| crystal | system | functional | remark | ¹H isotropic hyperfine coupling constant [MHz] | ¹H hyperfine interaction along the principal axis of weakest coupling [MHz] | ¹H hyperfine interaction along the principal axis of second-strongest coupling [MHz] | principal ¹H hyperfine coupling constant of greatest magnitude [MHz] |
|---|---|---|---|---|---|---|---|
| non-crystalline InGaZnO$_{4}$ | H atom (neighbours Zn at 1.61 Å (which has 4 O), In at 1.98 Å (4 O); nearest O at 2.42 and 2.44 Å) with the most spin in its sphere at interstitial H (charge 0; as H on metal; nearest metals Zn at 1.6 Å, In at 2.0 Å, Zn at 2.5 Å, Zn at 2.7 Å and Ga at 3.0 Å) | r²SCAN | a learned potential made the glass; the structure isn't a minimum in HSE06; this form is never the stable one in HSE06 | 487 | 486 | 486 | 489 |